orthorhombic WNb2TaSe8 (space group Imm2), neutral W on the Nb site (WNb), relative to the pure elements, supercell of 24 atoms by rVV10 (remark: doubtful: the cell's symmetry or starting geometry may have kept it from a lower structure) => defect formation energy 1.05 eV
orthorhombic SnBa3O (space group Imma), neutral Ba vacancy (VBa) (12-fold site), relative to the pure elements, supercell of 30 atoms by r²SCAN+rVV10 => defect formation energy 2.10 eV
tetragonal ordered Hf2Ge0.5Si0.5 (space group I422), neutral Ge on the Si site (GeSi), relative to the pure elements, supercell of 24 atoms by vdW-DF-C09 (remark: doubtful: it includes the strain energy of another functional's geometry) => defect formation energy 0.23 eV
RhTeCl, neutral Cl on the Te site (ClTe) in a sheet, relative to the pure elements, supercell of 36 atoms by r²SCAN+rVV10 (remark: doubtful: it includes the strain energy of another functional's geometry) => defect formation energy 0.78 eV